Mg2AgZn16 (R3m)
functional: r²SCAN
colour CIELAB (L*): 91
colour CIELAB (a*): -1
colour CIELAB (b*): -1
colour CIELAB (C*): 1

La$_2$Cu$_2$Al (Immm)
functional: r²SCAN
colour CIELAB (L*): 83
colour CIELAB (a*): -3
colour CIELAB (b*): 6
colour CIELAB (C*): 7

Sr$_2$Pt$_3$AuZn$_4$ (P$\bar{4}$m2)
functional: r²SCAN
colour CIELAB (L*): 84
colour CIELAB (a*): -1
colour CIELAB (b*): 11
colour CIELAB (C*): 11

EuLuPd2 (P4/mmm)
functional: r²SCAN
colour CIELAB (L*): 81
colour CIELAB (a*): -5
colour CIELAB (b*): 16
colour CIELAB (C*): 16

Ca$_3$Pd$_7$Al$_2$ (R$\bar{3}$m)
functional: r²SCAN
colour CIELAB (L*): 81
colour CIELAB (a*): 2
colour CIELAB (b*): 5
colour CIELAB (C*): 5

CaFe2Al9 (P6/mmm)
functional: r²SCAN
colour CIELAB (L*): 81
colour CIELAB (a*): -1
colour CIELAB (b*): 1
colour CIELAB (C*): 1

ZrTeSe$_2$ (P2$_1$/m)
functional: r2SCAN+rVV10
colour CIELAB (L*): 69
colour CIELAB (a*): 2
colour CIELAB (b*): 2
colour CIELAB (C*): 3

Mg$_6$ZnGa$_2$ (C2/m)
functional: r²SCAN
colour CIELAB (L*): 94
colour CIELAB (a*): 0.00
colour CIELAB (b*): 0.00
colour CIELAB (C*): 0.00

TaNbZn$_4$ (F$\bar{4}$3m)
functional: r²SCAN
colour CIELAB (L*): 76
colour CIELAB (a*): 1
colour CIELAB (b*): 4
colour CIELAB (C*): 4

Ti$_2$Nb$_8$Rh (C2/m)
functional: r²SCAN
colour CIELAB (L*): 82
colour CIELAB (a*): 2
colour CIELAB (b*): 4
colour CIELAB (C*): 4

Ba2AgGa3Ge4 (P-4m2)
functional: r²SCAN
colour CIELAB (L*): 78
colour CIELAB (a*): 1
colour CIELAB (b*): -1
colour CIELAB (C*): 1

RhCuAuZn (Pmmm)
functional: r²SCAN
colour CIELAB (L*): 78
colour CIELAB (a*): 1
colour CIELAB (b*): 3
colour CIELAB (C*): 4

Na$_2$Pd$_6$P (Fm$\bar{3}$m)
functional: r²SCAN
colour CIELAB (L*): 72
colour CIELAB (a*): 7
colour CIELAB (b*): 7
colour CIELAB (C*): 10

Sr3Mg2Zn4 (C2/m)
functional: r²SCAN
colour CIELAB (L*): 88
colour CIELAB (a*): -4
colour CIELAB (b*): 6
colour CIELAB (C*): 7

ZrTa$_5$C$_6$ (C2/m)
functional: r²SCAN
colour CIELAB (L*): 75
colour CIELAB (a*): 9
colour CIELAB (b*): 26
colour CIELAB (C*): 28

TaNiIrAl (F$\bar{4}$3m)
functional: r²SCAN
colour CIELAB (L*): 76
colour CIELAB (a*): 1
colour CIELAB (b*): 11
colour CIELAB (C*): 11